{"formula": "cubic Au (gold)", "sg": "Fm-3m", "case": "free-standing (111) nanofilm (thickness 2.38 nm), thickness of 10 atomic planes", "xc": "PBEsol + non-self-consistent spin-orbit coupling on rescaled r2SCAN geometries", "density of states at the Fermi level [states/(eV atom)]": 0.308}
{"formula": "As on Se's site in free-standing monolayer 1T-ZrSe2", "xc": "dielectric-dependent range-separated hybrid r2SCAN", "remark": "depends on the cell's size; one charge is never the lowest in HSE06 (negative U); such values missed their lab check", "transition level above valence band (+1/0) [eV]": 0.54, "transition level below conduction band (+1/0) [eV]": 1.29, "transition level relative to the vacuum level (+1/0) [eV]": -5.96}